Computed values

Si(100)-(2×1) with one OH and one H on each dimer, all OH on the same side of the dimer row, after replacing 0.8 OH per nm² by F, 1.18 nm² supercell | r²SCAN+rVV10 (remark: from a provisional projection) | mean F-Si ICOHP for added fluorine bonded to 1 Si -7.86 eV | mean BO(F–Si) by ICOBI, added F bonded to 1 Si 0.64